[Tersoff (force field)] ordered Ge0.75Si0.25 in P3m1, biaxial ε∥ = +2.4%, (0001) plane: volume per atom = 22.8 Å3/atom
[PBE+U] AlBa2F9Ni in P21: unit cell dimension a = 5.644 angstrom, unit-cell parameter b = 7.419 angstrom, c-axis lattice parameter = 8.989 angstrom, cell angle beta (conventional cell) = 91.10 degrees
[AM05] BBe2F2O3Rb in R32 (remark: doubtful): directional harmonic mean hole mass ⟨1/mh*⟩⁻¹ = 2.526 m_e
[r2SCAN meta-GGA] Ge2PbSi in Pmm2 (remark: doubtful): DOS near EF (about ±0.2 eV) = 0.044 states/eV per atom
[r2SCAN meta-GGA] MoTe2 (molybdenum(IV) telluride), nanosheet, -0.8% in-plane uniaxial strain perpendicular to the shortest lattice vector: ionization energy = 5.06 eV
[DFT (PBE)] Ag3Al2Ni3 in Pmm2, biaxial ε∥ = +1%, (001) plane: unit cell dimension a = 4.388 angstrom, unit-cell parameter b = 5.577 angstrom, c-axis lattice parameter = 4.679 angstrom, calculated density = 8.029 g/cc, mean distance to the closest neighbouring atom = 2.642 angstrom, minimum first-shell distance around Ni = 2.559 angstrom
[MACE-MPA-0 (machine-learned potential)] tetragonal dimolybdenum nitride, biaxial ε∥ = -1%, (001) plane: E(ε) − E(0) = 4.513 meV/atom, average in-plane normal stress (+ tensile, − compressive) = -6.195 GPa
[PET-MAD-S 1.6 (machine-learned potential)] GePb3Sn2 in P3m1: G_VRH = 15.52 GPa, E_VRH = 41.09 GPa, second-order elastic constant C11 = 62.22 GPa, second-order elastic constant C12 = 28.84 GPa, second-order elastic constant C13 = 25.13 GPa, second-order elastic constant C33 = 66.49 GPa
[DFT (PBE)] AlGaIn6Se8 in Amm2: volume per atom = 29.4 Å3/atom
[PBE0] cubic lead titanium oxide in Pm-3m, Pm-3m starting model: computed band gap = 3.46 eV
[DFT-LDA] GePdTi in P4/nmm (remark: doubtful: it includes the strain energy of another functional's geometry): E_f = -0.48 eV per atom
[DFT (PBEsol)] Cu2ErY in Fm-3m, at the lattice parameters of YCu2In: DOS near EF (about ±0.2 eV) = 1.454 states/eV per atom, average vF = 1.923 10⁵ m/s, spin polarization P close to the Fermi level = -60.46 %, G_VRH = 47.33 GPa, E_VRH = 125.5 GPa, second-order elastic constant C11 = 164.7 GPa